Calculated properties

formula; symmetry; functional; result
BiCdO2Br; P21/m; r2SCAN+rVV10; "minimum Bi–O interatomic distance 2.12 Å; minimum Cd–O interatomic distance 2.26 Å; minimum Cd–Br interatomic distance 2.70 Å"
hexagonal Ta2CuZn3; P6_3/mmc; r²SCAN; "plasma frequency 3.41 eV; r.m.s. Fermi speed 2.79 ×10⁵ m/s; ρ0 × λ 13.4 ×10⁻¹⁶ Ω m²; smallest principal plasma frequency 3.36 eV; maximum Drude plasma frequency 3.51 eV; resistivity × MFP along the best axis 12.0 ×10⁻¹⁶ Ω m²"